First-principles data

optB88-vdW//rev-vdW-DF2 gives the decomposition of adsorbed CHNH$_2$ to adsorbed CNH$_2$ and adsorbed H on the nitrogen-terminated (10-11) face of ε-TaN (remark: the same calculation in rev-vdW-DF2 missed its lab check) an activation barrier from the adsorbed reactant of 0.98 eV.
rev-vdW-DF2//r2SCAN+rVV10 gives the reaction Mg* + 2 Cl* + 2 PEt3(g) → Mg vacancy + MgCl2(PEt3)2(g) at a top Mg atom (originally bonded to 5 Cl) on MgCl$_2$(10-14) surface (1.56 nm² cell) (remark: not checked against measurements) an overall reaction energy per atom removed of 0.93 eV.
r2SCAN ΔSCF on r2SCAN+rVV10 geometries gives an O atom (in Cl2MoO; bonded to Mo) of the adsorbed product of the step O-MoOCl3* + H → O-MoOCl2* + HCl (earlier: MoOCl4 binds at O-H and loses Cl as HCl) on silanol-terminated SiO$_2$ (α-cristobalite, (101) face) with 4.9 single ≡Si–OH sites per nm² (coverage 0.61 per nm²) (remark: its lab check passed, but had no case like this; the product may have lower forms) a core-level O 1s binding energy (from the vacuum level of the adsorbate-free surface, calibrated to one measured line) of 537.37 eV, a core-level O 1s binding-energy shift (relative to the substrate's own line) of -0.60 eV, an initial-state part of the O 1s shift (relative to the substrate's own line) of 0.86 eV and a final-state (screening) part of the O 1s shift (relative to the substrate's own line) of -1.46 eV.
r2SCAN+rVV10 gives MoOCl$_4$ on an otherwise clean W(110) surface (coverage 0.88 per nm², reacted: split into MoCl2 (on W), O (on W) and 2 × Cl (on W), 1 Mo-O and 2 Mo-Cl bonds opened) a nonlocal dispersion term of the adsorption energy of -0.94 eV.
r2SCAN+rVV10 gives the etch step SF6(g) → 3 F (each on 1 Ru) + SF3 (near the surface, with no covalent bond to it), where the SF3 is held as a cation (SF6 breaking its S-F bond) on uncovered Ru(0001) surface (1.01 nm² cell) (remark: not checked against measurements) an activation barrier (from the adsorbed state) of 0.22 eV, a transition-state energy (relative to the separated reactants) of -0.09 eV, a reverse barrier of 2.64 eV and an overall barrier (largest rise from any state to a later one) of 0.22 eV.
rev-vdW-DF2 predicts that H interstitial impurity inside a free-standing octahedral (1T) PtSe$_2$ monolayer has a most stable charge with Fermi level in mid gap of 0.00 e.
RPBE + defect scattering theory gives a Cl substitutional on Al in Al₈Mo₃ in C2/m, monoclinic (the 4i Al site whose nearest neighbor is Al at 2.65 Å, cell with β = 101°) (remark: not checked against measurements; only the initial slope, as a whole at.% may add far less; may not be converged with the cell's size) a residual resistivity in the dilute limit (averaged over directions) of 4800 μΩ cm per at.%.
PBEsol ΔSCF on r2SCAN+rVV10 geometries gives a Cl atom (in Cl3Ti; bonded to Ti, and to Ru of the surface; one of 3 alike) of reacted TiCl4 (split into Cl3Ti (on Al and Ru) and Cl (on Al and Ru)) on bare RuAl(110) (coverage 1.00 per nm²) (remark: not checked against measurements; other products may be lower) a core-level Cl 2p3/2 binding-energy shift (relative to Cl bonded to Ti in gaseous TiCl4, after adding the adsorbate-free surface's work function) of -2.44 eV.